RhAl (Pm$\bar{3}$m, no. 221), vacancy-mediated migration of niobium, on Rh's site, paired with a vacancy of Rh by RPBE on r2SCAN geometries (remark: not checked against measurements) -> E$_b$(solute–vacancy), with E$_b$ > 0 for attraction 0.08 eV
NbSi$_2$ (P6$_2$22, no. 180), vacancy-mediated migration of lanthanum, on Si's site, paired with a vacancy of Si by PBEsol on r2SCAN geometries (remark: not checked against measurements) -> E$_b$(solute–vacancy), with E$_b$ > 0 for attraction 2.65 eV
NbB$_2$ (P6/mmm, no. 191), vacancy-mediated migration of nickel, on Nb's site, paired with a vacancy of Nb by r2SCAN (remark: not checked against measurements; the ideal crystal is unstable in this method) -> E$_b$(solute–vacancy), with E$_b$ > 0 for attraction -0.05 eV
Re (P6$_3$/mmc, no. 194), vacancy-mediated migration of lanthanum, on Re's site, paired with a vacancy of Re by r2SCAN (remark: not checked against measurements; may not be converged with the cell's size) -> E$_b$(solute–vacancy), with E$_b$ > 0 for attraction 2.06 eV
AuAl$_2$ (Fm$\bar{3}$m, no. 225), vacancy-mediated migration of calcium, on Al's site, paired with a vacancy of Al by RPBE on r2SCAN geometries (remark: not checked against measurements; may not be converged with the cell's size) -> E$_b$(solute–vacancy), with E$_b$ > 0 for attraction 0.69 eV
RuTi (Pm-3m), Os migration by the vacancy mechanism, on Ru's site, paired with a vacancy of Ru by r2SCAN (remark: not checked against measurements) -> E$_b$(solute–vacancy), with E$_b$ > 0 for attraction 0.05 eV
HfN (Fm$\bar{3}$m, no. 225), vacancy-mediated migration of bismuth, on Hf's site, paired with a vacancy of Hf by RPBE on r2SCAN geometries (remark: not checked against measurements) -> E$_b$(solute–vacancy), with E$_b$ > 0 for attraction 0.31 eV
NiAl (Pm$\bar{3}$m, no. 221), vacancy-mediated migration of antimony, starting from Sb on Ni's site and a vacancy of Ni, whose lowest pair has Sb moved to Al's site by r2SCAN (remark: not checked against measurements; may not be converged with the cell's size; the host rearranges differently round the pair and the lone vacancy) -> E$_b$(solute–vacancy), with E$_b$ > 0 for attraction 0.75 eV
Ni$_2$Al$_3$ (P$\bar{3}$m1, no. 164), vacancy-mediated migration of beryllium, on Ni's site, paired with a vacancy of Ni by optB86b-vdW on r2SCAN geometries (remark: not checked against measurements) -> E$_b$(solute–vacancy), with E$_b$ > 0 for attraction 0.04 eV
ScAl (Pm$\bar{3}$m, no. 221), vacancy-mediated migration of iridium, on Al's site, paired with a vacancy of Al by optB86b-vdW on r2SCAN geometries (remark: not checked against measurements) -> E$_b$(solute–vacancy), with E$_b$ > 0 for attraction 0.30 eV
RuSi (Pm-3m), Li migration by the vacancy mechanism, on Ru's site, paired with a vacancy of Ru by r2SCAN (remark: not checked against measurements) -> E$_b$(solute–vacancy), with E$_b$ > 0 for attraction 0.12 eV
W$_2$C (P$\bar{3}$1m, no. 162), vacancy-mediated migration of beryllium, on W's site, paired with a vacancy of W by RPBE on r2SCAN geometries (remark: not checked against measurements) -> E$_b$(solute–vacancy), with E$_b$ > 0 for attraction 0.11 eV
VN (P$\bar{6}$m2, no. 187), vacancy-mediated migration of osmium, on V's site, paired with a vacancy of V by RPBE on r2SCAN geometries (remark: not checked against measurements) -> E$_b$(solute–vacancy), with E$_b$ > 0 for attraction 0.57 eV
ZrB$_2$ (P6/mmm, no. 191), vacancy-mediated migration of cadmium, on Zr's site, paired with a vacancy of Zr by r2SCAN (remark: not checked against measurements; may not be converged with the cell's size) -> E$_b$(solute–vacancy), with E$_b$ > 0 for attraction -0.07 eV
RhSi (Pnma, no. 62), vacancy-mediated migration of zirconium, on Rh's site, paired with a vacancy of Rh, axes b < a < c by r2SCAN (remark: not checked against measurements; may not be converged with the cell's size; the host rearranges differently round the pair and the lone vacancy) -> E$_b$(solute–vacancy), with E$_b$ > 0 for attraction 0.44 eV
MoP (P-6m2), Pd migration by the vacancy mechanism, on Mo's site, paired with a vacancy of Mo by PBEsol on r2SCAN geometries (remark: not checked against measurements; a structure wasn't relaxed in its final electronic state) -> E$_b$(solute–vacancy), with E$_b$ > 0 for attraction 0.19 eV
Ti$_3$SiC$_2$ (P6$_3$/mmc, no. 194), vacancy-mediated migration of palladium, on Si's site, paired with a vacancy of Si by RPBE on r2SCAN geometries (remark: not checked against measurements) -> E$_b$(solute–vacancy), with E$_b$ > 0 for attraction -0.02 eV
TaN (P$\bar{6}$2m, no. 189), vacancy-mediated migration of rhodium, on Ta's site, paired with a vacancy of Ta by optB86b-vdW on r2SCAN geometries (remark: not checked against measurements; may not be converged with the cell's size) -> E$_b$(solute–vacancy), with E$_b$ > 0 for attraction -0.06 eV
V$_2$N (P$\bar{3}$1m, no. 162), vacancy-mediated migration of manganese, on V's site, paired with a vacancy of V by RPBE on r2SCAN geometries (remark: not checked against measurements) -> E$_b$(solute–vacancy), with E$_b$ > 0 for attraction 0.23 eV
Ru$_2$Al$_3$ (I4/mmm, no. 139), vacancy-mediated migration of rhenium, on Al's site, paired with a vacancy of Al by optB86b-vdW on r2SCAN geometries (remark: not checked against measurements) -> E$_b$(solute–vacancy), with E$_b$ > 0 for attraction 0.40 eV
Mo$_2$C (Pbcn, no. 60), vacancy-mediated migration of bismuth, on Mo's site, paired with a vacancy of Mo, axes a < c < b by r2SCAN (remark: not checked against measurements; the host rearranges differently round the pair and the lone vacancy) -> E$_b$(solute–vacancy), with E$_b$ > 0 for attraction 2.84 eV
TaB$_2$ (P6/mmm, no. 191), vacancy-mediated migration of gold, on Ta's site, paired with a vacancy of Ta by r2SCAN (remark: not checked against measurements; the ideal crystal is unstable in this method) -> E$_b$(solute–vacancy), with E$_b$ > 0 for attraction 1.18 eV
Nb2N (P-31m), Sc migration by the vacancy mechanism, on Nb's site, paired with a vacancy of Nb by r2SCAN (remark: not checked against measurements) -> E$_b$(solute–vacancy), with E$_b$ > 0 for attraction -0.03 eV
Mo$_3$Al (Pm$\bar{3}$n, no. 223), vacancy-mediated migration of sodium, on Mo's site, paired with a vacancy of Mo by r2SCAN (remark: not checked against measurements) -> E$_b$(solute–vacancy), with E$_b$ > 0 for attraction 1.49 eV